First-principles data

| Formula | Space group | System | experiment | Functional | Result |
|---|---|---|---|---|---|
| monoclinic Co2AuTe4 | C2/m, No. 12 | - | - | r²SCAN+rVV10 | density 8.82 g/cm³; energy above competing phases 127 meV/atom; cohesive energy 3.44 eV/atom; states at Fermi level 0.32 per eV per atom |
| Hf2CS MAX phase | - | - | - | r²SCAN+rVV10 | density 11.30 g/cm³; energy above competing phases -45 meV/atom; cohesive energy 7.57 eV/atom; states at Fermi level 0.14 per eV per atom |
| orthorhombic SrLaInO4 | Pca2_1, No. 29 | - | - | DFT-r2SCAN | density 6.15 g/cm³; energy above competing phases 35 meV/atom; cohesive energy 5.61 eV/atom |
| Zr4Rh2N | Fd-3m | - | - | DFT-PBEsol | density 8.38 g/cm³; energy above competing phases -3 meV/atom; states at Fermi level 0.92 per eV per atom |
| hexagonal Zr10Al3Sb3 | P-62m, No. 189 | - | - | DFT-r2SCAN | density 6.50 g/cm³; energy above competing phases 29 meV/atom; cohesive energy 5.36 eV/atom; states at Fermi level 0.46 per eV per atom |
| tetragonal AgPb2 | I4/mcm, No. 140 | no spin | - | DFT-r2SCAN | density 11.07 g/cm³; cohesive energy 2.82 eV/atom; states at Fermi level 0.376 per eV per atom |
| monoclinic Sb3AsTe6 | P2_1/m, No. 11 | - | - | r²SCAN+rVV10 | density 5.96 g/cm³; energy above competing phases 42 meV/atom; cohesive energy 2.70 eV/atom |
| monoclinic Cu2ZnSiSe2S2 | C2, No. 5 | - | - | r²SCAN+rVV10 | density 4.78 g/cm³; energy above competing phases 8 meV/atom |
| B20 CoGe | P213 | no spin | CoGe (Ni3Sn4 type, C2/m): density 8.24 g/cm³ (pycnometric) | DFT-r2SCAN | density 9.10 g/cm³; cohesive energy 4.32 eV/atom; states at Fermi level 0.23 per eV per atom |
| tetragonal LaCo8Si5 | I4/mcm, No. 140 | - | - | DFT-r2SCAN | density 7.14 g/cm³; energy above competing phases 33 meV/atom; cohesive energy 5.06 eV/atom; states at Fermi level 0.35 per eV per atom |
| tetragonal NbXe8I7F56 | I4, No. 79 | - | - | r²SCAN+rVV10 | density 4.26 g/cm³; energy above competing phases 13 meV/atom; cohesive energy 2.44 eV/atom |
| YBiTe3 | R3m | - | YBiTe3 (Bi2Te2S type, R-3m): density 6.78 g/cm³ (directly measured density) | r²SCAN+D4 | density 6.48 g/cm³; energy above competing phases 27 meV/atom |
| rhombohedral CaHgO2 | R-3m, No. 166 | - | - | r²SCAN+rVV10 | density 8.18 g/cm³; energy above competing phases 138 meV/atom; cohesive energy 3.98 eV/atom |
| monoclinic Pb3Fe10SnO20 | C2/m, No. 12 | - | - | r²SCAN+U | density 5.70 g/cm³; energy above competing phases 46 meV/atom |
| cubic U3NbC4 | Pm-3m, No. 221 | - | - | optB86b-vdW | density 12.71 g/cm³; energy above competing phases 51 meV/atom; states at Fermi level 0.88 per eV per atom |
| hexagonal SmIr3B2 | P6/mmm, No. 191 | - | - | DFT-r2SCAN | density 15.29 g/cm³; energy above competing phases 20 meV/atom; states at Fermi level 0.29 per eV per atom |
| Fe5IrSi2 | P-4m2 | - | - | DFT-r2SCAN | density 9.40 g/cm³; energy above competing phases 11 meV/atom; cohesive energy 5.27 eV/atom; states at Fermi level 0.62 per eV per atom |
| cubic Mo3PdPtN | P2_13, No. 198 | - | - | DFT-r2SCAN | density 12.54 g/cm³; energy above competing phases -7 meV/atom; cohesive energy 5.58 eV/atom; states at Fermi level 0.23 per eV per atom |
| Al5As3Se3 | Cm | - | - | r²SCAN+rVV10 | density 3.82 g/cm³; energy above competing phases 25 meV/atom; cohesive energy 4.03 eV/atom |
| orthorhombic NbMoBC | Cmcm, No. 63 | - | - | DFT-r2SCAN | density 8.13 g/cm³; cohesive energy 7.10 eV/atom; states at Fermi level 0.288 per eV per atom |
| RbBiS2 | R-3m | - | - | r²SCAN+rVV10 | density 5.25 g/cm³; energy above competing phases -54 meV/atom; cohesive energy 3.32 eV/atom |
| monoclinic Er5S7 | C2/m, No. 12 | - | density 6.71 g/cm³ (x-ray) | DFT-r2SCAN | density 6.66 g/cm³; energy above competing phases 6 meV/atom; states at Fermi level 0.11 per eV per atom |
| tetragonal Hf2TaMn3 | P4/mmm, No. 123 | no spin | - | DFT-r2SCAN | density 12.96 g/cm³; cohesive energy 5.05 eV/atom; states at Fermi level 0.988 per eV per atom |
| cubic AgTe3 | Im-3m, No. 229 | - | - | DFT-r2SCAN | density 7.14 g/cm³; energy above competing phases 27 meV/atom; cohesive energy 2.43 eV/atom; states at Fermi level 0.64 per eV per atom |
| orthorhombic Sr2Sn | Pnma, No. 62 | - | density 4.29 g/cm³ (NiSiTi type, X-ray diffraction) | DFT-r2SCAN | density 4.25 g/cm³; energy above competing phases -65 meV/atom; cohesive energy 3.04 eV/atom |
| Hf3Ga2Sb | Cmcm | - | - | DFT-r2SCAN | density 11.03 g/cm³; energy above competing phases 116 meV/atom; cohesive energy 5.09 eV/atom; states at Fermi level 0.33 per eV per atom |
| orthorhombic Y2Cu3 | Cmce, No. 64 | - | - | DFT-r2SCAN | density 6.48 g/cm³; energy above competing phases 51 meV/atom; cohesive energy 4.18 eV/atom; states at Fermi level 0.72 per eV per atom |
| trigonal YSc2S3 | P-3m1, No. 164 | - | - | DFT-r2SCAN | density 4.05 g/cm³; energy above competing phases 23 meV/atom; cohesive energy 5.65 eV/atom; states at Fermi level 0.49 per eV per atom |
| tetragonal Ba3PtO4 | I4/mmm, No. 139 | - | - | r²SCAN+rVV10 | density 7.78 g/cm³; cohesive energy 5.37 eV/atom |
| AgAsS2 | R-3 | - | density 4.77 g/cm³ (trechmannite, synthetic, X-ray density) | DFT-r2SCAN | density 4.64 g/cm³; energy above competing phases -8 meV/atom; cohesive energy 3.07 eV/atom |
| orthorhombic TaW2B4 | Immm, No. 71 | - | - | r²SCAN+rVV10 | density 14.39 g/cm³; energy above competing phases 26 meV/atom; cohesive energy 7.71 eV/atom; states at Fermi level 0.29 per eV per atom |
| monoclinic NaZn(SO4)F | C2/c, No. 15 | - | - | r²SCAN+U | density 3.65 g/cm³; energy above competing phases -10 meV/atom |